compound & case & theory & transition-state interatomic distance of the Si–Ge bond made in the reaction [Å] & transition-state interatomic distance of the Cl–H bond made in the reaction [Å] & d(Si–Cl) at the TS (bond cleaved) [Å] & d(Ge–H) at the TS (bond cleaved) [Å] & lower bound on the TS imaginary frequency [cm-1] \\
\hline
Si(001)-(2×1)-H surface & reaction SiHCl3(g) + H* → SiHCl2* + HCl(g) (exchange with a surface group; the two bonds swap partners) at a surface Ge atom next to Ge, 2.36 nm² surface cell & r2SCAN+rVV10 & 2.79 & 1.89 & 2.85 & 1.82 & 528 \\